| Compound | Functional | Remark | Result |
|---|---|---|---|
| cubic SrMnO₃(110)/cubic CeO₂(110) interface | r2SCAN+rVV10 | - | interface separation energy 1.18 J/m2; shortest interatomic distance across the interface 2.31 Å; interface dipole potential 1.05 eV |
| hexagonal AuSn(10-11)/cubic SrS(100) interface | r2SCAN+rVV10 | this method failed a lab check: work of separation | interface separation energy 0.771 J/m2 |
| Fd-3m Ge(110) on Fd-3m Si(110), fit 3 | r2SCAN+rVV10 | - | interface separation energy 3.22 J/m2; shortest interatomic distance across the interface 2.39 Å; interface dipole potential 0.0893 eV |
| hexagonal Sr(0001)/cubic TiRu(111) interface | r2SCAN+rVV10 | - | interface separation energy 2.69 J/m2; shortest interatomic distance across the interface 3.14 Å; contact potential difference Φ(Sr) − Φ(TiRu) -1.49 eV |
| P-3m1 Ho2O2Se(0001) on P63mc GaN(0001)A | r2SCAN+rVV10 | - | interface separation energy 2.53 J/m2; shortest interatomic distance across the interface 1.93 Å; interface dipole potential 0.626 eV |
| tetragonal SnF₄(001)/hexagonal WSe₂(0001) interface | r2SCAN+rVV10 | - | interface separation energy 0.247 J/m2; shortest interatomic distance across the interface 3.07 Å; interface dipole potential 1.83 eV |
| fcc Cu(100)/rhombohedral BaSiF₆(10-10) interface | r2SCAN+rVV10 | this method failed a lab check: work of separation | interface separation energy 0.344 J/m2 |
| Fm-3m LiCl(100) on Ibam SiS2(010) | r2SCAN+rVV10 | - | interface separation energy 0.159 J/m2; shortest interatomic distance across the interface 3.26 Å; interface dipole potential 0.137 eV |
| cubic NdSe(100)/delafossite CuCrO₂(1-102) interface | r2SCAN+rVV10 | this method failed a lab check: work of separation | interface separation energy 1.40 J/m2 |
| Fm-3m SrTe(100) on P-3m1 BaMg2Sb2(10-11) | r2SCAN+rVV10 | - | interface separation energy 0.664 J/m2; shortest interatomic distance across the interface 2.89 Å; interface dipole potential -0.227 eV |
| cubic SrF₂(110)/cubic BaSnO₃(110) interface | r2SCAN+rVV10 | - | interface separation energy 0.913 J/m2; shortest interatomic distance across the interface 2.40 Å; interface dipole potential -1.09 eV |
| trigonal MgBr₂(0001)/hexagonal Si₃N₄(0001) interface | r2SCAN+rVV10 | - | interface separation energy 0.264 J/m2; shortest interatomic distance across the interface 3.22 Å; interface dipole potential -0.672 eV |